1. α-W2C (P-3m1, No. 164): PET-OMAD-S (machine-learned potential) energy relative to the P-31m structure 60.48 meV/atom